Computed values

Compound & Space group & Case & Method & Remark & Result \\
\hline
F at the coincidence interface of Cu(111) with Si-terminated 3C-SiC(111) & - & substituting on the most compressed Cu site, one solute atom per 0.72 nm², matched at 13:9 surface cells, rotated by 13.9°, SiC strained by -1.4% and -1.4% & DFT-r2SCAN & not checked against measurements; an idealized interface, with no sites tried inside the SiC & dopant or impurity segregation energy, bulk Cu substitutional site as zero (negative if trapped) -0.15 eV \\
O dangling bond (backed by one Si) with added F near the interface of SiO2 on Si(001) (model 2) & - & d$_{int}$ = 3.8 Å (in a-SiO$_2$, from interface #2) & DFT-HSE06 & one site in one model; the site was built around H, so may be tight; a lower structure may be missing; a nearby site is lower; a lower state of another sort isn't counted; not checked against measurements & binding energy of F relative to a free F atom (positive if bound), charge state 0 before and after binding 1.79 eV \\
the reaction Ti(N(CH3)2)2Cl2* + SiCl3* → Ti(N(CH3)2)2Cl* + SiCl4* on Si-terminated C49-TiSi2(021) (axes a < c < b) & - & - & RPBE//rev-vdW-DF2 & further bonds break past the saddle & transition-state energy relative to the separately adsorbed reactants 1.21 eV \\
single Co adatom on Ru(0001) with Ag in a quarter of its top layer & - & - & DFT-PBEsol & not checked against measurements; the added element's arrangement is assumed & minimum activation energy for surface diffusion by hopping 1.219 eV \\
amorphous In-Ga-O with In:Ga = 1:1 & - & O atom (bonded to 2 In and 2 Ga; 3.08 Å from the defect) at interstitial H (charge -1; as a hydroxyl; nearest metals Ga at 2.3 Å, Ga at 2.6 Å, In at 2.6 Å, In at 2.9 Å and Ga at 3.1 Å) & DFT-r2SCAN & not checked against measurements; a learned potential made the glass; metals trap two of the electrons, and in HSE06 such forms are almost never as stable as charge +1; includes a lasting rearrangement of the glass; without the cell's charged background, about 0.2 eV higher per unit of positive charge; with the core hole its sign may differ & initial-state O 1s core-level binding energy shift relative to the O average in the defect-free film 0.37 eV; change in the atom's initial-state O 1s binding energy on introducing the defect 0.01 eV \\
splitting of chemisorbed SiBrCH₃ into adsorbed SiCH₃ and a bromine adatom on Si-terminated Mo₅Si₃(110) & - & - & harmonic transition-state theory on r²SCAN+rVV10//rev-vdW-DF2 & the same calculation in rev-vdW-DF2 missed its lab check on barriers & log10 of the rate constant of the forward reaction in s⁻¹ at 200 °C 6.9; log10 of the rate constant of the forward reaction in s⁻¹ at 300 °C 7.9; log10 of the rate constant of the forward reaction in s⁻¹ at 400 °C 8.6; 300 °C reverse rate constant per site at unit coverages, log10(k/s⁻¹) 2.6 \\
Pd$_2$Al$_3$ & P$\bar{3}$m1, trigonal & unsupported nanowire of diameter 0.76 nm with its axis along [2$\bar{1}$$\bar{1}$0], made, 12 atoms per unit cell, composition Al$_7$Pd$_5$ & DFT-r2SCAN & partly reconstructed from the ideal cut & mean relative bond-length change Δd/d$_0$ on relaxing the ideal bulk-truncated structure -1.4 %; max. NW cross-sectional width (nucleus to nucleus) 7.2 Å \\
earliest transition state on the aqueous H₂O₂ oxidation path of the Al-N bond of the AlN cluster AlCl₂(H₂O)-NH₂ & - & 3 further explicit waters, etchant at 1 mol/L, multistep oxidation; at this point: Al-O forms and H transfer & B3LYP-D4/C-PCM & - & Al–N_LG distance (LG: leaving group) 1.994 Å; magnitude of the unstable-mode frequency 1058 cm^-1; length of the forming Al–O bond 2.235 Å; ∠(incoming group···central atom–leaving group) 91 ° \\
Σ9 (221)[1$\bar{1}$0] symmetric tilt grain boundary in face-centred cubic Al with Hg replacing Al at the boundary & - & 1 Hg per 0.48 nm² of GB, tension ⊥ GB, 0 K, fixed lateral cell, 80-site bicrystal, min. lateral size 5.6 Å, GB–GB distance 14 Å, ε = 0 at the clean bicrystal's length & DFT-r2SCAN & not fully relaxed & radius of the largest cavity at a strain of 27%, from its centre to the nearest nucleus 3.8 Å; largest lateral slip between neighbouring atoms at 27% strain 4.5 Å \\
clean GaN(10$\bar{1}$0) surface & - & surface Ga atom (bonded to 3 N, and to Cl of the adsorbate; level with the adsorbate-free surface's top heavy atom) beside intact adsorbed AlMe2Cl, adsorbed at a surface density of 1.01 × 10¹⁴ per cm² & HSE06 ΔSCF on r²SCAN+rVV10 geometries & its lab check passed, but had no case like this; its calibration, in a metal, may not carry over; at best metastable, as a reacted form is lower & Ga 2p3/2 binding energy (referenced to the vacuum level of the adsorbate-free surface, calibrated to one measured line) 1122.41 eV \\
A-La$_2$O$_3$ & - & nitrogen-nitrogen pair (NO–NO), net charge +3, electron spin 1/2, host O sites with 4 bonds to La averaging 2.39 Å and 4 averaging 2.39 Å, symmetry close to Ci & r²SCAN on HSE06 geometries & - & integrated spin density summed over all La sites 0.09 electrons; integrated spin density summed over all N sites 0.80 electrons; integrated spin density summed over all O sites 0.11 electrons \\
amorphous In-Zn-O with In:Zn = 1:5 & - & O atom (of a hydroxyl; neighbours Zn at 1.95 Å (which has 4 O), Zn at 2.07 Å (4 O), Zn at 2.17 Å (4 O); H at 1.011 Å; 1.01 Å from the defect) at interstitial H (charge +1; as a hydroxyl; nearest metals Zn at 2.3 Å, Zn at 2.4 Å, Zn at 2.8 Å, Zn at 2.8 Å and Zn at 2.8 Å), broadening of 1 eV, energy axis shifted so the ZnO peak matches experiment & r²SCAN with half a core hole & not checked against measurements; a learned potential made the glass & O K-edge XANES peak height (absolute cross section, peak 1 of 2) 1.04 Mb; O K-edge absorption cross section at the 2nd of 2 peaks 1.28 Mb \\